Computed values

GGA-PBEsol gives orthorhombic intermetallic BaIrIn2 (Cmcm) (crystal structure from r2SCAN, cell edges a, c, b in order of increasing length) a mean Fermi velocity of 5.26 ×10⁵ m/s.

r2SCAN+rVV10 predicts that non-polar orthorhombic (Pbcn) Hf0.5Zr0.5O2 with Te on 3.12% of the cation sites (stress-free, one quasi-random Zr16Hf15TeO64 cell) has a mean Bader charge of Te of 2.50 e, a mean Bader charge of Hf of 2.74 e, a mean Bader charge of Zr of 2.70 e and a mean Bader charge of O of -1.36 e.

ωB97M-V/SMD//B3LYP-D4 gives the second intermediate in the aqueous cleavage of the Ge-Si bond of Ge(OH)2F-SiH3 (a cluster model of SiGe) by HF2⁻ (3 further explicit waters, etchant at 1 mol/L, associative path; at this point: adduct) a Ge-Si Wiberg bond order (bond to the leaving group) of 0.89, an intrinsic atomic orbital charge on the central Ge of 1.42 e and an intrinsic atomic orbital charge on the leaving Si of 0.36 e.

PBE0-D3(BJ)/SMD//B3LYP-D4 gives the reaction of the OH⁻ ion with Ge(SiH3)3-H (a cluster model of SiGe) in water that breaks the Ge-H bond (1 M etchant, +3 explicit H2O, direct reaction, no adduct formed) (remark: this method missed its lab check) a Gibbs energy of the reactant complex relative to the separated reactants (25 °C) of 34.3 kJ/mol, a Gibbs energy of the transition state relative to the separated reactants (2 Ge-O bonds form, Ge-H breaks and H transfer, 25 °C) of 119.3 kJ/mol and a Gibbs energy of the product complex relative to the separated reactants (25 °C) of 34.0 kJ/mol.

harmonic transition-state theory on r2SCAN+rVV10//rev-vdW-DF2 gives CH2CH* → C2H2* + H* on Ir(211) (remark: the same calculation in rev-vdW-DF2 missed its lab check on barriers) a log10 of the forward rate constant in s⁻¹ (200 °C) of 8.5, a log10 of the forward rate constant in s⁻¹ (300 °C) of 9.3, a log10 of the forward rate constant in s⁻¹ (400 °C) of 9.8 and a log10 of the backward rate constant in s⁻¹ (300 °C, per site at unit coverages) of 3.5.

HSE06 on r2SCAN geometries gives an O atom (bonded to 3 In; 3.18 Å from the defect) at an O vacancy holding one H (charge -1; as H on metal; the missing O was bonded to 3 In; nearest metals In at 1.4 Å, In at 2.1 Å, In at 2.3 Å, Zn at 2.9 Å and Zn at 3.3 Å) in non-crystalline In–Ga–Zn oxide with [In]:[Ga]:[Zn] = 4:2:3 (remark: such values missed their lab check; a learned potential made the glass; it may ionize in a larger cell; metals trap two of the electrons, and in HSE06 such forms are almost never as stable as charge +1; the sign means little, as η is near 1) a quadrupole coupling C_Q of ¹⁷O of -3.97 MHz.

HSE gives a defect pair of an O vacancy and Cl replacing O in monoclinic O2Zr (P21/c) (most stable configuration of each charge state) (remark: not checked against measurements) a lowest principal value of the elastic dipole (positive if it expands the crystal) (charge +3, Fermi level at the valence band top) of 8.2 eV, a middle principal value of the elastic dipole (positive if it expands the crystal) (charge +3, Fermi level at the valence band top) of 11.7 eV and a highest principal value of the elastic dipole (positive if it expands the crystal) (charge +3, Fermi level at the valence band top) of 17.6 eV.

r²SCAN gives an O atom (bonded to 2 In, 1 Ga and 1 Zn; to 1 In, 1 Ga and 2 Zn without the defect; 2.93 Å from the defect) at an O vacancy (charge 0; the missing O was bonded to 2 In and 1 Ga; nearest metals In at 1.5 Å, In at 1.6 Å, Ga at 2.9 Å, Ga at 3.1 Å and In at 3.4 Å) in non-crystalline In–Ga–Zn oxide with [In]:[Ga]:[Zn] = 3:1:2 (remark: such values missed their lab check; a learned potential made the glass; it may ionize in a larger cell; includes a lasting rearrangement of the glass) a quadrupole coupling C_Q of ¹⁷O of -2.10 MHz and a field-gradient asymmetry η of 0.29.

r2SCAN+rVV10 predicts that an O atom (bonded to H and C; accepting an H bond from O, donating an H bond to O) of intact adsorbed HCOOH on amorphous InGaZnO4 with 6.9 OH per nm² (coverage 0.86 per nm²) (remark: one small patch, and a learned potential made the glass; the surface is metastable, as it has a lower form) has a bond length O-H of 1.12 Å, a bond length O-C of 1.28 Å, a hydrogen-bond length from H to its acceptor (accepted from O) of 2.27 Å, a hydrogen-bond length from H to its acceptor (donated to O) of 1.30 Å and a height above the adsorbate-free surface's top heavy atom of 0.3 Å.

rev-vdW-DF2 predicts that Br in place of one Sc atom 4.9 Å below the Al/Sc-terminated Al3Sc(111) surface (Br relaxes off the site) (remark: this method missed its lab check on pure metals) has a substitution energy (Br taken from gaseous HBr minus ½ H2, Sc returned to solid Sc) of 4.33 eV.

scalar-relativistic r2SCAN gives an isolated system of two neutral phosphorus atoms (lowest state identified, spin-unrestricted SCF) a net number of unpaired spins (0.4 Å apart) of 2, a net number of unpaired spins (0.45 Å apart) of 2, a net number of unpaired spins (0.5 Å apart) of 2, a net number of unpaired spins (0.6 Å apart) of 0.00, a net number of unpaired spins (0.7 Å apart) of 0.00 and a net number of unpaired spins (0.8 Å apart) of 0.00.

HSE06 at r2SCAN's lattice gives a defect pair of C at an interstitial site and a substitutional Sb atom in diamond cubic Si (Fd-3m) (Cs-symmetric defect, net charge -1) a mean distance from C to 3 Si neighbours (for the defect's C, 64-site cell, one k-point) of 1.778 Å.

CCSD(T) with measured sublimation enthalpies predicts that the reaction Mo(CH2CHCHCH2)3(g) + 3 chd(g) → Mo(s) + 3 cyclo[CH2CH2CH2CH2CHCH](g) + 3 CH2CHCCH(g) (chd: 1,3-cyclohexadiene) has a reaction enthalpy at 298 K of 1.84 eV.

GGA-PBEsol gives the (201) twin domain boundary in β-Ga2O3 (remark: not checked against measurements; may depend on the cell's size) a work of separation of 1.67 J/m².

ωB97X-D3(BJ) predicts that gaseous BBr3(NCMe) (name: (acetonitrile)tribromoboron) has a B-Br distance (center to ligand) of 1.983 Å, a B-N distance of 1.575 Å, a Br-B-Br angle of 113 degrees and a Br-B-N angle of 105 degrees.

r²SCAN gives a defect pair of N replacing O and F replacing O in rutile GeO2 (P42/mnm) (charge state 0) (remark: such values missed their lab check) an initial-state O 1s binding-energy shift from the perfect crystal (one atom 5.0 Å from the defect's centre) of 0.29 eV.